First-principles data

* M-phase (P21/c) Hf0.5Zr0.5O2 (111) film with 8 layers of metal ions and vacuum on both sides, alternating Hf and Zr planes, 4 H2O adsorbed per 49 Å² cell on each surface: r2SCAN+rVV10 (remark: not checked against measurements; sensitive to the arrangement of H; the k-mesh can miss a band edge) EEA from the bulk CB edge on the high-vacuum-level side of the film 2.17 eV, bulk-referenced electron affinity (lower-vacuum-level side) 2.03 eV
* a free-standing (111) film of 5 cation layers cut from polar orthorhombic (Pca21) ZrO2, polar axis c, with 4 H2O taken up on each face and 1 × (H⁺ taken off on the positive face and H⁺ added on the negative face) per 46 Å² cell: one-shot HSE06 on r2SCAN+rVV10 orbitals and geometries (remark: not checked against measurements; some molecules are loosely bound and turn easily; sensitive to the arrangement of H; the k-mesh can miss a band edge) electron affinity E_vac − EC (bulk EC, surface with positive bound polarization charge) 1.39 eV, EA (bulk band edge, negative polar face) 0.56 eV
* free-standing (001) slab of polar orthorhombic (Pca21) HfO2 with 6 cation layers, polar c axis, 1×2 supercell, 3 OH⁻ adsorbed on the positive surface and as many H⁺ on the negative surface per 52 Å² cell: one-shot HSE06 on r2SCAN+rVV10 orbitals and geometries (remark: not checked against measurements; sensitive to the arrangement of H; the k-mesh can miss a band edge) electron affinity E_vac − EC (bulk EC, surface with positive bound polarization charge) 1.93 eV, EA (bulk band edge, negative polar face) 1.20 eV
* freestanding (0001)-oriented α-Al2O3 (corundum structure, R-3c) film 8 cation layers thick, indices referred to a 4.8 × 4.8 × 13.0 Å cell, 1 O adsorbed as peroxide per 20 Å² surface cell on each side: r2SCAN+rVV10 (remark: not checked against measurements; the k-mesh can miss a band edge) χ (bulk CBM, two-surface average) 0.40 eV
* wurtzite ZnO (10-10) slab model (space group P63mc, 6 cation layers, no substrate), 2×1 cell, with 1 × (O replaced by 2 F) on each face per 34 Å² cell: one-shot HSE06 on r2SCAN+rVV10 orbitals and geometries (remark: not checked against measurements; the k-mesh can miss a band edge) χ (bulk CBM, two-surface average) 5.54 eV
* freestanding (010)-oriented brookite (Pbca) TiO2 film 4 cation layers thick, Miller indices referred to a 9.2 × 5.4 × 5.1 Å cell, clean surface: one-shot HSE06 on r2SCAN+rVV10 orbitals and geometries (remark: not checked against measurements; one-shot gaps come out too wide in this compound; the k-mesh can miss a band edge) electron affinity χ (two-surface average) 3.50 eV, computed band-gap energy (counting any surface states) 4.90 eV
* free-standing GeO2(001) (α-PbO2-type parent phase, Pbcn, No. 60, thickness of 4 cation layers), Miller indices referred to a 4.3 × 5.3 × 4.8 Å cell, clean surface: r2SCAN+rVV10 (remark: not checked against measurements; it may have no barrier to the lower form; only metastable; the k-mesh can miss a band edge) χ (bulk CBM, two-surface average) 5.91 eV
* a free-standing (100) film of 6 cation layers cut from α-PbO2-type (Pbcn) SnO2, indexed on a 4.7 × 5.7 × 5.2 Å cell, with 2 HF taken up on each face per 30 Å² cell: r2SCAN+rVV10 (remark: not checked against measurements; sensitive to the arrangement of H; the k-mesh can miss a band edge) χ (bulk CBM, two-surface average) 6.53 eV
* a free-standing (0001) film of 10 cation layers cut from wurtzite (P63mc) AlN, 2×2 cell, with 3 × (F⁻ added on the positive face and H⁺ added on the negative face) per 33 Å² cell: r2SCAN+rVV10 (remark: not checked against measurements; sensitive to the arrangement of H; the k-mesh can miss a band edge) electron affinity E_vac − EC (bulk EC, surface with positive bound polarization charge) 5.29 eV, EA (bulk band edge, negative polar face) -1.22 eV